First-principles data

| Compound | Space group | Method | Orbital moment of Fe for c-axis magnetisation [Bohr magnetons] | Orbital moment of Sn for c-axis magnetisation [Bohr magnetons] | Orbital moment of S for c-axis magnetisation [Bohr magnetons] | m_L(In) with spins along the a direction [Bohr magnetons] |
|---|---|---|---|---|---|---|
| Fe3 In1 S2 Sn1 | R3̄m | r2SCAN with spin–orbit coupling | 0.071 | 0.002 | -0.001 | -0.007 |